First-principles data

* Zn6Ag5 in Immm: r²SCAN CIELAB lightness L* 87, a* 5, CIELAB b* 0.00, chroma in the CIE L*a*b* colour space 5
* Bi4O5Br2 in P21: r²SCAN C46 2.9 GPa
* CaEuO2H2Cl2 in P3m1: r²SCAN mn* parallel to the (001) plane 0.42 m₀, c-axis electron effective mass 0.44 m₀
* FePO4F in C2/c: r2SCAN+U ΔHf -2.01 eV atom⁻¹
* CrLi3Cl6 in R-3: HSE06 calculated band gap 4.13 eV
* C14H18N4Se2 in P-1: r2SCAN+rVV10 shifted to the HSE06 gap lowest photon energy with direct absorption coefficient α_dir ≥ 1 μm⁻¹ 3.51 eV, calculated optical absorption onset relative to Eg 0.03 eV, lowest photon energy with direct absorption coefficient α_dir ≥ 10 μm⁻¹ 4.01 eV, α_dir(589 nm) 0.00 per μm, limiting efficiency of a 0.5-micrometre-thick solar cell based on the direct absorption spectrum 1.2 %
* Pt2Pd5Mn2 in P-1: r²SCAN Fermi-level density of states 0.81 per eV per atom
* Ruddlesden-Popper Ba2PbO4 in I4/mmm: r²SCAN density-of-states mass of conduction electrons 0.47 m₀, effective density of states in the conduction band at 300 K 8.1e+18 per cm³, ΔE to next CB 2.87 eV, effective mass of holes 2.0 m₀, valence-band density-of-states effective mass 7.0 m₀, effective valence band density of states (300 K) 4.7e+20 per cm³
* NpPO4 in P21/c: r²SCAN volume 12.5 Å³ per atom
* Ni3OF5 in Pmn21: r2SCAN+U ΔHf -2.00 eV atom⁻¹
* CrCoO4 in I41md: r2SCAN+U CIELAB lightness L* 51, a* -2, CIELAB b* -11, chroma in the CIE L*a*b* colour space 11
* CaK4Br6 in R-3c: r2SCAN+rVV10 calculated Eg (direct) 5.01 eV